DFT results

According to r2SCAN+rVV10, trigonal Ta6C2NCl6 (P-31m) has a mean atomic volume of 16.9 Å3/atom. At the DFT-r2SCAN level, TlB4O6 (R-3) shows a ρ of 4.29 g cm⁻³, an E_compound − E_competing phases of 77 meV per atom and an E_coh of 6.23 eV per atom. According to DFT-r2SCAN, the trigonal Sc4B2N3 (10-13) surface (P-3m1) has a surface energy γ of 1.66 J m⁻². According to DFT-r2SCAN, a neutral O vacancy in Sr2CrWO8 (I-4) has a net magnetic moment of the vacancy supercell relative to the pristine supercell of 2 Bohr magnetons. According to B3LYP, Ca27PdC26Se9 (P3m1) has a ρ of 2.93 g cm⁻³. At the DFT-HSE06 level, monoclinic Ca2SrGeI2 (C2) shows a calculated bandgap of 1.09 eV. At the DFT-r2SCAN level, cubic Zr2Sc6N7 (Fm-3m) shows a mean atomic volume of 12.4 Å3/atom. At the DFT-r2SCAN level, LiReO3 (P2/c) shows a highest magnetic moment on any atom of 0.30 Bohr magnetons, a saturation magnetization of 0.00 T and an energy advantage of parallel spin alignment over the best alternative arrangement of -7 meV per magnetic atom. At the PET-MAD corrected by r2SCAN, by classical dynamics level, Cu2W4O13 (Cc) (element: Cu, temperature: 600, vacancies: 0) (remark: from a line fitted to a curved Arrhenius plot, from simulated cells that differ widely) shows an E_a for Cu diffusion (perfect lattice, DFT-corrected MLIP-MD) of 0.11 eV. According to r2SCAN+rVV10, trigonal LiB38N38 (P-3) has a mean atomic volume of 8.7 Å3/atom. At the DFT-r2SCAN level, monoclinic Na6CrO8 (P21/c) (remark: with most of the surface rearranged) shows an elongation of the Wulff shape of 1.23, an equilibrium crystal shape (ECS) flatness of 1.14, a surface energy weighted by Wulff facet area fractions of 0.35 J m⁻² and a nanoparticle formation energy (size 5 nm) of -1.506 eV per atom. According to r2SCAN+rVV10, TaSe3 (P21/m) has a mean atomic volume of 21.8 Å3/atom. According to DFT-r2SCAN, hexagonal Zr3Mg2Sb3N (P63/mcm) has a ρ of 6.57 g cm⁻³, an E_coh of 4.43 eV per atom and a density of states at the Fermi energy of 0.467 per eV per atom. At the DFT-r2SCAN level, orthorhombic ThYLa2N4 (Imma) shows a compression modulus of 152 GPa. At the DFT-r2SCAN level, triclinic Lu2SCl4 (P-1) shows a rigidity modulus of 7 GPa and a Young's modulus of 18 GPa. According to DFT-HSE06, rhombohedral AgLuS2 (R-3m) has an E_compound − E_competing phases of 10 meV per atom.